compound  symmetry  method  result
Ru$_{3}$ZrSc$_{2}$Si$_{3}$  No. 38  DFT (r2SCAN)  electric field gradient (EFG) V$_{zz}$ at scandium nuclei -0.95 ×10²¹ V/m²; asymmetry parameter of the electric field gradient at Sc 0.81; magnitude of e²qQ/h at the Sc site 5.03 MHz; highest zero-field quadrupole resonance frequency of the Sc nuclei 1.00 MHz; electric field gradient (EFG) V$_{zz}$ at zirconium nuclei -1.40 ×10²¹ V/m²; asymmetry parameter of the electric field gradient at Zr 0.94
Zn$_{4}$Ag$_{7}$Cu  No. 2  DFT (r2SCAN)  electric field gradient (EFG) V$_{zz}$ at copper nuclei 1.31 ×10²¹ V/m²; asymmetry parameter of the electric field gradient at Cu 0.48; magnitude of e²qQ/h at the Cu site 6.96 MHz; highest zero-field quadrupole resonance frequency of the Cu nuclei 3.61 MHz
AuRhHf  No. 129  DFT (r2SCAN)  electric field gradient (EFG) V$_{zz}$ at hafnium nuclei 7.73 ×10²¹ V/m²; asymmetry parameter of the electric field gradient at Hf 0.00; magnitude of e²qQ/h at the Hf site 630 MHz; highest zero-field quadrupole resonance frequency of the Hf nuclei 135 MHz; electric field gradient (EFG) V$_{zz}$ at rhodium nuclei -12.0 ×10²¹ V/m²; asymmetry parameter of the electric field gradient at Rh 0.00
Cu$_{11}$Y$_{3}$Si$_{4}$  No. 194  DFT (r2SCAN)  electric field gradient (EFG) V$_{zz}$ at yttrium nuclei -1.81 ×10²¹ V/m²; asymmetry parameter of the electric field gradient at Y 0.65
VGa12Al6  R-3  DFT (r2SCAN)  electric field gradient (EFG) V$_{zz}$ at vanadium nuclei 2.54 ×10²¹ V/m²; asymmetry parameter of the electric field gradient at V 0.00; magnitude of e²qQ/h at the V site 3.19 MHz; highest zero-field quadrupole resonance frequency of the V nuclei 0.684 MHz; electric field gradient (EFG) V$_{zz}$ at aluminum nuclei -1.77 ×10²¹ V/m²; asymmetry parameter of the electric field gradient at Al 0.08
Cs3Ho2Br9  R-3c  r2SCAN+rVV10  electric field gradient (EFG) V$_{zz}$ at cesium nuclei -1.52 ×10²¹ V/m²; asymmetry parameter of the electric field gradient at Cs 0.36; magnitude of e²qQ/h at the Cs site 0.126 MHz; highest zero-field quadrupole resonance frequency of the Cs nuclei 0.027 MHz
CoCN$_{2}$ (cobalt cyanamide)  No. 194  DFT (r2SCAN)  electric field gradient (EFG) V$_{zz}$ at cobalt nuclei 11.0 ×10²¹ V/m²; asymmetry parameter of the electric field gradient at Co 0.00; magnitude of e²qQ/h at the Co site 111 MHz; highest zero-field quadrupole resonance frequency of the Co nuclei 23.9 MHz; electric field gradient (EFG) V$_{zz}$ at carbon nuclei -3.79 ×10²¹ V/m²; asymmetry parameter of the electric field gradient at C 0.00
RuOI2  Immm  r2SCAN+rVV10  electric field gradient (EFG) V$_{zz}$ at ruthenium nuclei -4.69 ×10²¹ V/m²; asymmetry parameter of the electric field gradient at Ru 0.47; magnitude of e²qQ/h at the Ru site 52.1 MHz; highest zero-field quadrupole resonance frequency of the Ru nuclei 15.0 MHz; electric field gradient (EFG) V$_{zz}$ at oxygen nuclei 3.54 ×10²¹ V/m²; asymmetry parameter of the electric field gradient at O 0.00
PaCl$_{5}$ (protactinium(V) chloride)  No. 15  r2SCAN+rVV10  electric field gradient (EFG) V$_{zz}$ at protactinium nuclei 21.9 ×10²¹ V/m²; asymmetry parameter of the electric field gradient at Pa 0.51
Rh$_{2}$CdO$_{4}$  No. 227  DFT (r2SCAN)  electric field gradient (EFG) V$_{zz}$ at cadmium nuclei 0.00 ×10²¹ V/m²; electric field gradient (EFG) V$_{zz}$ at rhodium nuclei -1.57 ×10²¹ V/m²; asymmetry parameter of the electric field gradient at Rh 0.00; electric field gradient (EFG) V$_{zz}$ at oxygen nuclei -1.08 ×10²¹ V/m²; asymmetry parameter of the electric field gradient at O 0.00; magnitude of e²qQ/h at the O site 0.670 MHz
WTi  No. 11  DFT (r2SCAN)  electric field gradient (EFG) V$_{zz}$ at titanium nuclei 1.60 ×10²¹ V/m²; asymmetry parameter of the electric field gradient at Ti 0.97; magnitude of e²qQ/h at the Ti site 9.54 MHz; highest zero-field quadrupole resonance frequency of the Ti nuclei 1.84 MHz; electric field gradient (EFG) V$_{zz}$ at tungsten nuclei 9.07 ×10²¹ V/m²; asymmetry parameter of the electric field gradient at W 0.36
NaK$_{2}$OI  No. 123  r2SCAN+rVV10  electric field gradient (EFG) V$_{zz}$ at iodine nuclei -6.21 ×10²¹ V/m²; asymmetry parameter of the electric field gradient at I 0.00; magnitude of e²qQ/h at the I site 103 MHz; highest zero-field quadrupole resonance frequency of the I nuclei 31.0 MHz
UYRb$_{2}$S$_{4}$  No. 10  r2SCAN+rVV10  electric field gradient (EFG) V$_{zz}$ at yttrium nuclei 2.21 ×10²¹ V/m²; asymmetry parameter of the electric field gradient at Y 0.05
Ta2Mn3Ni  R-3m  DFT (r2SCAN)  electric field gradient (EFG) V$_{zz}$ at tantalum nuclei -5.57 ×10²¹ V/m²; asymmetry parameter of the electric field gradient at Ta 0.98; magnitude of e²qQ/h at the Ta site 427 MHz; highest zero-field quadrupole resonance frequency of the Ta nuclei 81.9 MHz; electric field gradient (EFG) V$_{zz}$ at manganese nuclei -2.03 ×10²¹ V/m²; asymmetry parameter of the electric field gradient at Mn 0.45
Ni$_{9}$V$_{2}$Hf  No. 123  DFT (r2SCAN)  electric field gradient (EFG) V$_{zz}$ at hafnium nuclei -0.70 ×10²¹ V/m²; asymmetry parameter of the electric field gradient at Hf 0.00; magnitude of e²qQ/h at the Hf site 56.7 MHz; highest zero-field quadrupole resonance frequency of the Hf nuclei 12.1 MHz; electric field gradient (EFG) V$_{zz}$ at vanadium nuclei -0.27 ×10²¹ V/m²; asymmetry parameter of the electric field gradient at V 0.00
GdCaLiSe$_{3}$  No. 12  DFT (r2SCAN)  electric field gradient (EFG) V$_{zz}$ at lithium nuclei -0.12 ×10²¹ V/m²; asymmetry parameter of the electric field gradient at Li 0.50; magnitude of e²qQ/h at the Li site 0.116 MHz; highest zero-field quadrupole resonance frequency of the Li nuclei 0.061 MHz; electric field gradient (EFG) V$_{zz}$ at calcium nuclei 1.15 ×10²¹ V/m²; asymmetry parameter of the electric field gradient at Ca 0.93